compound; case; method; remark; transition level above valence band of Si0.75Ge0.25 (+1/0) [eV]
vacant O site near the interface between SiO2 and relaxed Si0.75Ge0.25(001); interface 1, depth 3.1 Å into a-SiO2, 2 silicon neighbors; HISS; "one site in one model; one charge is only metastable; the same calculation in HSE06 missed its lab check"; -2.33